DFT results

We ran rev-vdW-DF2//r2SCAN+rVV10 on the reaction HfCp(NMe2)3 → C11H22HfN3* + H* (by C-H scission; HfCp(NMe2)3 = (cyclopentadienyl)tris(dimethylamido)hafnium) at a full inhibitor layer of methanesulfonic acid (bound by MeSO3H → CH3SO3* + ½ H2; 5.7 per nm²), less one molecule per cell, on Ru(0001) (clean surface) (1.57 nm² cell) (remark: not checked against measurements; the inhibitors move aside, over an unknown barrier) and found that its transition-state energy relative to the separated reactants is 0.70 eV, its ΔE‡ (from the adsorbed state) is 1.27 eV and its change in transition-state energy on inhibition, inhibited minus uninhibited, most favourable site on each surface is 3.03 eV.

When the reaction O-[C4H12NSi]* + WCl5 → O-WCl4* + [C4H12NSi]Cl at a full inhibitor layer of bis(dimethylamino)dimethylsilane (bound by SiMe2(NMe2)2 + H* → SiC4H12N* + C2H7N; 1.8 per nm²), less one molecule per cell, on non-crystalline Al2O3 with 7.2 surface OH groups per square nanometer (1.11 nm² cell) is calculated with optB88-vdW//r2SCAN+rVV10 (remark: not checked against measurements; an unconfirmed saddle; one patch of a glass that a learned potential made; other bonds change too; the slab has a lower form), the transition-state energy relative to the separated reactants is -1.12 eV and the ΔE‡ (from the adsorbed state) is 0.81 eV.

We ran rev-vdW-DF2//r2SCAN+rVV10 on the reaction O-H* + MoCl5 → O-MoCl4* + HCl at a full inhibitor layer of trimethoxy(phenyl)silane (bound by SiPh(OMe)3 + H* → SiC8H11O2* + CH4O; 2.1 per nm²), less one molecule per cell, on non-crystalline SiO2 with 4.1 surface OH groups per square nanometer (1.45 nm² cell) (remark: not checked against measurements; one patch of a glass that a learned potential made; the reference layer relaxed to a lower form; the slab has a lower form) and found that its transition-state energy relative to the separated reactants is 0.17 eV, its ΔE‡ (from the adsorbed state) is 1.17 eV, its change in transition-state energy on inhibition, inhibited minus uninhibited, most favourable site on each surface is 0.48 eV, its ΔE_rxn (separated reactants → adsorbed products) is -0.65 eV and its energy of the separated products relative to the separated reactants is -0.33 eV.

We ran rev-vdW-DF2//r2SCAN+rVV10 on the reaction MoO2Cl2 → MoO2Cl* + Cl* at a full inhibitor layer of butanethiol (bound by BuSH → C4H9S* + H*; 0.8 per nm²) on clean, unfunctionalized surface of amorphous HfO2 (1.19 nm² cell) (remark: not checked against measurements; an unconfirmed saddle; one patch of a glass that a learned potential made) and found that its transition-state energy relative to the separated reactants is -1.10 eV and its ΔE‡ (from the adsorbed state) is 0.99 eV.

We ran r2SCAN+rVV10 on the reaction [C2H3O2]* + MoF6 → F* + [C2H3O2]MoF5* at a full inhibitor layer of acetic acid (bound by AcOH → C2H3O2* + ½ H2; 7.4 per nm²), less one molecule per cell, on bare W(110) (1.48 nm² cell) (remark: not checked against measurements; from a constrained structure, not a true saddle; its electronic state is in doubt) and found that its transition-state energy relative to the separated reactants is 0.70 eV.

When the reaction N-H* + HfCl4 → N-HfCl3* + HCl at a full inhibitor layer of acetylacetone (enol) (bound by Hacac + NH2* → C5H7O2* + NH3; 3.4 per nm²) on a-Si3N4 surface bearing 4.3 NH2 groups and 4.3 NH groups per nm² (1.16 nm² cell) is calculated with rev-vdW-DF2//r2SCAN+rVV10 (remark: not checked against measurements; an unconfirmed saddle; its edge-sharing tetrahedra may be unusually reactive; one patch of a glass that a learned potential made; the slab has a lower form), the transition-state energy relative to the separated reactants is 1.82 eV, the ΔE‡ (from the adsorbed state) is 3.11 eV and the change in transition-state energy on inhibition, inhibited minus uninhibited, most favourable site on each surface is 2.89 eV.

We ran r2SCAN+rVV10 on the reaction MoCl5 → MoCl4* + Cl* at a full inhibitor layer of butanethiol (bound by BuSH + OH* → C4H9S* + H2O; 2.7 per nm²), less one molecule per cell, on non-crystalline TiO2 with 4.1 surface OH groups per square nanometer (1.46 nm² cell) (remark: not checked against measurements; from a constrained structure, not a true saddle; one patch of a glass that a learned potential made; the top may be a constrained point on the way into the layer) and found that its transition-state energy relative to the separated reactants is -0.56 eV and its change in transition-state energy on inhibition, inhibited minus uninhibited, most favourable site on each surface is 0.85 eV.

When the reaction HfCl4 → HfCl3* + Cl* at a full inhibitor layer of aniline (bound by aniline → C6H6N* + ½ H2; 3.9 per nm²) on Cu(100) (clean surface) (1.01 nm² cell) is calculated with rev-vdW-DF2//r2SCAN+rVV10 (remark: not checked against measurements; the inhibitors move aside, over an unknown barrier; the top may be a constrained point on the way into the layer), the transition-state energy relative to the separated reactants is 0.30 eV, the ΔE‡ (from the adsorbed state) is 0.83 eV and the change in transition-state energy on inhibition, inhibited minus uninhibited, most favourable site on each surface is 1.11 eV.

When the reaction Si-O + H2O → Si-OH + H-O of one molecule with one Si-O bond in amorphous porous organosilicate (SiCOH) with a 2:3 molar ratio of methyl groups to silicon (Si27C18O45H54 structural model) (at one 1.61 Å bond picked for a low transition state, with the attacked Si bonded to 4 O, and the leaving O to 2 Si at an angle of 148° to the bond) is calculated with rev-vdW-DF2 on r2SCAN+rVV10 geometries (remark: barely checked against measurements; the glass is a bond-switching model; probably about 0.2 eV too low, to judge by coupled cluster on molecules), the saddle-point energy (isolated molecule + pristine glass taken as zero) is 0.91 eV and the activation energy Ea from the lowest-energy pre-reaction state at the bond is 1.20 eV.

When the reaction MoO2Cl2 → MoOCl* + O* + Cl* (in which further bonds part too) on Mo(110) (clean surface) (1.12 nm² cell) is calculated with optB88-vdW//r2SCAN+rVV10 (remark: r2SCAN+rVV10 missed its lab check on barriers; a higher saddle may lie on the way; a lower path may exist; a structure isn't fully relaxed; other bonds change too), the transition-state energy relative to the separated reactants is -4.63 eV and the largest barrier from any local minimum along the path is 0.09 eV.

When the reaction Ru(tmm)(CO)3 → Ru(tmm)(CO)2* + CO* (Ru(tmm)(CO)3 = tricarbonyl(trimethylenemethane)ruthenium) at a full inhibitor layer of butanal (bound by butanal → C4H7O* + ½ H2; 5.6 per nm²) on clean (100)-oriented TiN surface (1.78 nm² cell) is calculated with optB88-vdW//r2SCAN+rVV10 (remark: not checked against measurements; a higher saddle may lie on the way; from a constrained structure, not a true saddle; the inhibitors move aside, over an unknown barrier), the transition-state energy relative to the separated reactants is 1.80 eV and the change in transition-state energy on inhibition, inhibited minus uninhibited, most favourable site on each surface is 2.37 eV.

When the reaction O-H* + Hf(NMe2)4 → O-Hf(NMe2)3* + HNMe2 (Hf(NMe2)4 = tetrakis(dimethylamido)hafnium) at a full inhibitor layer of aniline (bound by aniline + OH* → C6H6N* + H2O; 4.2 per nm²), less one molecule per cell, on Cu2O(100) with 5.6 bridging OH/nm² (model of native copper oxide) (1.43 nm² cell) is calculated with r2SCAN+rVV10 (remark: not checked against measurements), the transition-state energy relative to the separated reactants is 0.48 eV, the ΔE‡ (from the adsorbed state) is 1.41 eV, the ΔE_rxn (separated reactants → adsorbed products) is 0.01 eV and the energy of the separated products relative to the separated reactants is -0.38 eV.